First-principles data

* α-Al2O3 (R-3c), Mg on Al's site next to Y on Al's site, charge -1: r2SCAN (remark: such values missed their lab check, which had only other elements) ΔEB(Al 2p) w.r.t. perfect bulk (initial-state approx., 1 atom, 2.7 Å from defect center) -0.61 eV, ΔEB(Al 2p) w.r.t. perfect bulk (initial-state approx., 1 atom, 2.9 Å from defect center) -0.57 eV, Al 2p ΔBE (initial state, defective minus perfect crystal, 2-atom average at 3.6 Å from the defect center) -0.42 eV
* wurtzite aluminium nitride, carbon-on-nitrogen substitution neighboring a beryllium-on-aluminum substitution, q = 0: r2SCAN (remark: such values missed their lab check, which had only other elements) Al 2p ΔBE (initial state, defective minus perfect crystal, 3-atom average at 2.5 Å from the defect center) -0.35 eV, Al 2p ΔBE (initial state, defective minus perfect crystal, 3-atom average at 3.8 Å from the defect center) 0.04 eV, ΔEB(Al 2p) w.r.t. perfect bulk (initial-state approx., 1 atom, 4.1 Å from defect center) 0.15 eV